Within DFT (r2SCAN), a Zn atom (bonded to 5 O; 3.93 Å from the defect) at interstitial H (charge -1; as a hydroxyl; nearest metals In at 2.3 Å, Ga at 2.5 Å, In at 2.5 Å, Ga at 2.8 Å and Zn at 3.0 Å) in amorphous InGaZnO4 (cooled at 3 K/ps) (remark: not checked against measurements; a learned potential made the glass; metals trap two of the electrons, and in HSE06 such forms are almost never as stable as charge +1; without the cell's charged background, about 0.2 eV higher per unit of positive charge; with the core hole its sign may differ) is found to have an initial-state ΔBE(Zn 1s) vs. the Zn mean in the defect-free film of -0.17 eV and an initial-state Zn 1s core-level shift (CLS) from the same atom's binding energy in the pristine structure of 0.01 eV. Within rev-vdW-DF2//r²SCAN+rVV10, the removal of one surface atom as NH3(g) on AlN(10-10), with one OH on each top Al and one H on each top N, after adsorbing 8.6 HCl per nm² (0.93 nm² cell) (remark: not checked against measurements; a rebuilt layer, which a real surface needn't reach; an upper bound; the starting surface has a lower form) is found to have an E_rem, lowest value among the sites found, any ligands sourced from the surface of 1.60 eV. initially bare, fully dehydroxylated (siloxane-bridged) α-quartz SiO2(0001) after loss of 7.0 O/nm² and uptake of 2 F per O lost (lateral cell area of 1.44 nm²) was studied in r²SCAN+rVV10 (remark: a rebuilt layer, which a real surface needn't reach), where its mean Bader charge of added F bonded to 1 Si equals -0.86 e and its mean F-Si bond length for added F bonded to 1 Si equals 1.568 angstrom. hydrogenation of the surface acac ligand to Hacac* by NH3*, leaving NH2*, on Co(0001) (Hacac: acetylacetone (enol), acac: acetylacetonate) was studied in harmonic transition-state theory on optB88-vdW//rev-vdW-DF2 (remark: the same calculation in rev-vdW-DF2 missed its lab check on barriers), where its log10 of the forward rate constant in s⁻¹ at 200 °C, per site at unit coverages equals 2.6, its log10 of the forward rate constant in s⁻¹ at 300 °C, per site at unit coverages equals 4.3, its log10 of the forward rate constant in s⁻¹ at 400 °C, per site at unit coverages equals 5.5 and its log₁₀(k_−1/s⁻¹), reverse step, per site with θ = 1 for each reacting adsorbate, T = 300 °C equals 10.1. V_ZrV_Si in ZrSi (Cmcm) was studied in PBEsol + transition-state theory with r²SCAN vibrations (remark: the same calculation in r2SCAN missed its lab check on diffusion in compounds; a lower path may exist), where its log10 Dd ∥ b (defect diffusivity in cm²/s, T = 300 °C) equals -25.8. Within PBE0-D3(BJ), gaseous GaCl2(NHtBu) is found to have a total dipole moment of 3.15 D, an E_HOMO of -7.32 eV, a calculated HOMO–LUMO gap of 6.20 eV, a zero point energy of 369.1 kJ/mol, a standard absolute molar entropy, 298 K of 455 J/(mol K) and a harmonic wavenumber of the most intense infrared absorption of 1252 cm-1. Within a collision-limit estimate on r²SCAN-D4//PBE0-D3(BJ) with Lindemann falloff, the gas-phase reaction CH2NH → CHNH + H (remark: not checked against measurements) is found to have a log10 of an upper bound on the rate constant in s⁻¹ at 300 °C, in 100 Pa of N2 of -21.7. H⁺ bonded to N at the 180° (21-30) domain wall in wurtzite GaN (IDB*-type boundary kinked every 2½ cells, advancing by displacement of its kinks, defect in the +1 charge state, 87 Å² of wall per defect) was studied in PBEsol on r²SCAN+rVV10 geometries (remark: not checked against measurements; uncorrected for its images' field, which can attract the wall), where its energy of attraction between the defect and the domain wall (negative if they repel) equals 0.551 eV and its absolute value of the defect energy difference between the two domains equals 0.000 eV. BaTiO3 (P4mm) (tetragonal perovskite structure, in tension along [110], other stresses relaxed) was studied in DFT (r2SCAN) (remark: in r2SCAN the structure is unstable, or nearly so, even before it's strained), where its relative change in volume ΔV/V0 under 45% tensile strain equals 34.1 %, its relative change in volume ΔV/V0 under 47.5% tensile strain equals 36.6 %, its relative change in volume ΔV/V0 under 50% tensile strain equals 38.8 % and its relative change in volume ΔV/V0 under 52.5% tensile strain equals 41.0 %. Within optB88-vdW//r²SCAN+rVV10, the reaction [C6H6N]* + MoCl5 → Cl* + [C6H6N]MoCl4 at a full inhibitor layer of aniline (bound by aniline + OH* → C6H6N* + H2O; 4.5 per nm²) on amorphous Al2O3 with 7.2 OH/nm² (lateral cell area: 1.11 nm²) (remark: not checked against measurements; one patch of a glass that a learned potential made; the slab has a lower form) is found to have a reaction energy to the fully separated products, referenced to the separated reactants of -0.20 eV. A H interstitial defect in diamond cubic Si (M_tot = 1 μ_B at q = 0, M_tot = 0 μ_B at q = -1, metastable state at q = 0) was studied in DD-r²SCAN (remark: one charge is never the lowest (negative U)), where its acceptor ionization energy (0/-1) equals 0.50 eV and its (0/-1) charge transition level below the CBM equals 0.64 eV. In the lab, Si (Fd-3m) shows a defect level above the valence band of 0.48 eV (for H, acceptor level (0/-), interstitial atomic hydrogen) and a defect level below the conduction band of 0.65 eV (for H, acceptor level, H at bond-centre (0) to tetrahedral interstitial (-), proton-implanted). Within CCSD(T)//ωB97X-D3(BJ), the gas-phase dissociation AlCl(NEt2) → AlCl + NEt2 (remark: not checked against measurements) is found to have a bond strength (BDE, 0 K) of 1.88 eV. Within RPBE, Hf on the Ru site in B2 RuAl (Pm-3m) (remark: not checked against measurements) is found to have an elastic dipole P, with Pij = P δij (positive for expansion of the host) of 12.4 eV. Ru on the Zn site in wurtzite ZnO (P6_3mc) (charge +3, spin 1/2, about Cs symmetry, nucleus: Zn with 3 O at 1.89 to 1.96 Å, 3.12 Å from the atom with the most spin) was studied in r²SCAN on HSE06 geometries, where its quadrupole coupling constant of ⁶⁷Zn equals 53.4 MHz and its spin density integrated over the atom's Voronoi cell equals 0.010 electrons. The reaction Ru(tmm)(CO)3 → Ru(tmm)(CO)2* + CO* (Ru(tmm)(CO)3 = tricarbonyl(trimethylenemethane)ruthenium) at a full inhibitor layer of pyrrole (bound by pyrrole → C4H4N* + ½ H2; 3.9 per nm²) on clean TiN(100) (lateral cell area: 1.78 nm²) was studied in r²SCAN+rVV10 (remark: not checked against measurements; from a constrained structure, not a true saddle; the inhibitors move aside, over an unknown barrier), where its TS energy relative to separated reactants equals 0.94 eV, its reaction barrier from the adsorbed state equals 1.98 eV and its inhibitor-induced shift in transition-state energy (inhibited minus uninhibited surface, each at its best site) equals 1.71 eV. SiH2I2 adsorbed on Si-terminated NiSi2(111) was studied in RPBE//rev-vdW-DF2 (remark: the same calculation in rev-vdW-DF2 missed its lab check), where its ΔE_ads (negative for stable adsorption) equals 0.25 eV and its formation energy relative to HI(g), SiH4(g) and H2(g) equals -0.97 eV. Within r²SCAN+rVV10//rev-vdW-DF2, the dissociation of adsorbed CH2NH2 into adsorbed CH2 and NH2 on Si-terminated hexagonal MoSi2(10-11) (remark: not checked against measurements; the surface itself rearranges) is found to have a reaction energy at infinite separation of the adsorbed species of -1.26 eV. Within HSE06 on r²SCAN+rVV10 geometries, Ca/Zr co-substituted GaN in the layered hexagonal phase, kept flat, with cation-site fractions of 8.33% and 8.33%, respectively (fully relaxed, single Ga40Ca4Zr4N48 SQS) (remark: not checked against measurements) is found to have a valence band top measured from that of the wurtzite phase, using anion alignment of 0.49 eV and a conduction band minimum relative to that of the wurtzite phase, anion-aligned of -0.06 eV. the splitting of the Si–Si linkage in Si(SiH3)2(OH)-SiH3 (a molecular model of silicon) by the combined action of HF and ethanoic acid in water (1 M pre-complexed etchant, +3 explicit H2O, associative route) was studied in ωB97M-V/C-PCM//B3LYP-D4 (remark: this method missed its lab check), where its ΔGRC relative to isolated reactants (T = 25 °C) equals 33.2 kJ/mol, its free energy of the Si–F bond-forming transition state TS1 relative to the isolated reactants at 25 °C equals 77.8 kJ/mol, its free energy of the adduct intermediate relative to the isolated reactants at 25 °C equals 66.7 kJ/mol, its G_TS2 − ΣG(isolated reactants) at 25 °C (cleavage of the Si–Si bond and transfer of H) equals 95.4 kJ/mol and its Gibbs free energy of the product complex relative to the separated reactants at 25 °C equals -81.1 kJ/mol. A surface W atom (bonded to 10 W, and to F and Cl of the adsorbate; 0.1 Å above the adsorbate-free surface's top heavy atom) beside reacted ClF3 (split into Cl (on W) and 3 × F (on W)) on clean W(110) (at a coverage of 0.88/nm²) was studied in RPBE ΔSCF on r²SCAN+rVV10 geometries (remark: its lab check passed, but had no case like this; other products may be lower), where its Fermi-referenced W 4f7/2 XPS binding energy calibrated to a single measured peak equals 31.42 eV and its W 4f7/2 binding energy shift relative to the substrate peak equals 0.02 eV. Ni4Au2Si7 (C2/m) (r2SCAN structure, axes b < c < a) was studied in DFT (PBEsol), where its average Fermi velocity equals 7.96 ×10⁵ m/s. Within DD-RSH-CAM, a Mo interstitial defect in cubic Y2O3 (remark: a lower state may be missing; a further charge may be stable; this method missed its lab check) is found to have a maximum stable charge state of 6 e and a lowest thermodynamically stable charge state of 0.00 e. a free-standing (101) slab of tetragonal (P42/nmc) HfO2 with 5 cation layers (indices for (a, b, c) = (3.6, 3.6, 5.2) Å, 5 H2O(ads) per 45 Å² on each side) was studied in r²SCAN+rVV10 (remark: not checked against measurements; it may have no barrier to the lower form; only metastable), where its E_rel w.r.t. monoclinic P21/c bulk and H2O(g) at 0 K equals -30.7 meV per cation and its relative energy (vs. this slab's lowest-energy structure found) equals 10 meV per cation. Within LDA on r²SCAN+rVV10 geometries, a free-standing (011) film of 8 cation layers cut from polar orthorhombic (Pca21) ZrO2 (polar axis c, with 3 HCl taken up on each face per 38 Å² cell) (remark: not checked against measurements; includes the effect of the field from its faces' net charge; it may have no barrier to the lower form; only metastable) is found to have a surface excess energy per unit area relative to the parent crystal and gaseous HCl at 0 K, averaged over both sides of -0.275 J/m2 and an E_rel w.r.t. monoclinic P21/c bulk and HCl(g) at 0 K of -41.2 meV per cation.